* pristine Co(0001), ordered monolayer of the carboxylic acid C7HF5O2 (R-COOH → RCOO* + ½ H2, R = pentafluorophenyl), 2.72 molecules/nm², 1 per cell: rev-vdW-DF2 (remark: not checked against measurements; uncertain by about 0.2 μB) change in slab spin moment due to the molecular overlayer (ferromagnetic state) -0.1 μB per molecule
* pristine Ni(111), ordered monolayer of the phosphonic acid C11H25O3P (R-PO(OH)2 → RPO3H* + ½ H2, R = undecyl), 4.81 molecules/nm², 1 per cell: r²SCAN+rVV10 on rev-vdW-DF2 geometries (remark: not checked against measurements; uncertain by about 0.2 μB) change in slab spin moment due to the molecular overlayer (ferromagnetic state) 0.1 μB per molecule